Computed values

Formula, Symmetry, System, Theory, Remark, Result
Cs3B6H12Se4Br, P63mc, Se on B's site, HSE06, -, transition level above valence band (+1/0) 2.22 eV; transition level below conduction band (+1/0) 3.40 eV; transition level above valence band (0/-1) 2.38 eV; transition level below conduction band (0/-1) 3.24 eV
La2Ti2SiO9, C2/m, "titanium vacancy defect, 4g (0, 0.24, 0)", HSE06, -, transition level above valence band (+4/+3) 0.13 eV; transition level below conduction band (+4/+3) 4.13 eV; transition level above valence band (+3/+2) 0.18 eV; transition level below conduction band (+3/+2) 4.07 eV; transition level above valence band (+2/+1) 1.09 eV; transition level below conduction band (+2/+1) 3.16 eV
BaAl2O(BO3)2, R32, "O vacancy, site 18f at 0.03 0.57 0.93", HSE06, -, transition level above valence band (+2/0) 2.64 eV; transition level below conduction band (+2/0) 3.74 eV; transition level above valence band (0/-1) 6.13 eV; transition level below conduction band (0/-1) 0.26 eV
MgAs4, P41212, "Si on As's site, site 8b at 0.07 0.68 0.8", DD-RSH-CAM, -, transition level above valence band (+1/0) 0.30 eV; transition level below conduction band (+1/0) 1.17 eV; transition level above valence band (0/-1) 0.38 eV; transition level below conduction band (0/-1) 1.09 eV
Rb2Bi2(SeO3)3F2, Cm, antisite oxygen on the fluorine sublattice, r2SCAN with HSE06 band edges, further charges may be stable, transition level above valence band (0/-1) 1.04 eV; transition level below conduction band (0/-1) 3.49 eV
2H-MoS2, P63/mmc, N on S's site next to W on Mo's site, r²SCAN, -, transition level above valence band (0/-1) 0.13 eV
4H-silicon carbide, -, defect pair of a carbon vacancy defect and a chlorine atom occupying a carbon lattice site, r²SCAN, Cl_C–v_C(+4) may not be converged, transition level above valence band (+4/+3) -0.30 eV
boron nitride, F-43m, antisite nitrogen on the boron sublattice, HSE06, -, transition level above valence band (+2/+1) 1.51 eV; transition level below conduction band (+2/+1) 4.29 eV; transition level above valence band (+1/0) 2.84 eV; transition level below conduction band (+1/0) 2.96 eV; transition level above valence band (0/-1) 4.84 eV; transition level below conduction band (0/-1) 0.96 eV
vanadium(V) oxide, Pnma, interstitial hydrogen, HSE06, -, transition level above valence band (+1/0) 2.71 eV; transition level below conduction band (+1/0) 0.85 eV
Rb2WO4, C2/m, Ta on W's site, HSE06, further charges may be stable, transition level above valence band (+1/-1) 1.93 eV; transition level below conduction band (+1/-1) 4.24 eV
calcite-type scandium borate, -, beryllium atom occupying a boron lattice site, r2SCAN with HSE06 band edges, further charges may be stable, transition level above valence band (0/-1) 1.40 eV; transition level below conduction band (0/-1) 4.89 eV
fibrous red phosphorus, P-1, "substitutional carbon impurity, on the 2i (0.04, 0.1, 0.35) site", r2SCAN+rVV10 with HSE06 band edges, -, transition level above valence band (0/-1) 1.04 eV; transition level below conduction band (0/-1) 1.30 eV